First-principles data

DD-r2SCAN gives the point defect Fe_Hf in monoclinic HfO2 (P2_1/c) (total magnetic moment 5 μB for q = -1 and 4 μB for q = -2) (remark: such values missed their lab check) an E_rel (q = -1, from the q = -2 geometry) of 0.98 eV, a Huang–Rhys factor on the q = -1 potential energy surface, starting from the q = -2 structure of 18, an effective mode energy in charge state -1, one-dimensional -1/-2 configuration coordinate of 49 meV, an E_rel (q = -2, from the q = -1 geometry) of 0.99 eV, a Huang–Rhys factor on the q = -2 potential energy surface, starting from the q = -1 structure of 18 and an effective mode energy in charge state -2, one-dimensional -1/-2 configuration coordinate of 47 meV.